First-principles data

crystal & space group & method & remark & ΔE$_{mix}$ vs. Pm$\bar{3}$m PtPd$_{3}$ and Pm$\bar{3}$m PtFe$_{3}$ [meV per atom] \\
\hline
PdFe$_{2}$Pt & P4/mmm, #123 & r2SCAN meta-GGA & doubtful: the cell and its end members may not have kept one structure & -129.6 \\